Simulation summary

Crystal, Symmetry, Case, Theory, Remark, Isotropic hyperfine coupling A_iso of the ⁷³Ge nucleus [MHz], ⁷³Ge axial hyperfine parameter b (defined by A∥ = a + 2b) [MHz]
zinc blende SiGe, F-43m, "F interstitial adjacent to a Ge vacancy, an ordered alloy, charge -2, spin 1/2, about Cs symmetry, nucleus: Ge with 3 Si at 2.39 to 2.45 Å, with the most spin, mean of 2 alike", DD-PBE0 on HSE06 geometries, the isotropic part lacks core polarization, -187, -7.96
diamond-cubic germanium, -, "vacancy adjacent to the vacancy, at the measured lattice, charge -2, spin 1, about C2h symmetry, nucleus: Ge with 4 Ge at 2.45 to 2.51 Å, 4.0 Å from the atom with the most spin, mean of 4 alike", PBEsol on HSE06 geometries, the ground state is unsure; probably depends on the cell's size; the isotropic part lacks core polarization, -4.08, -0.51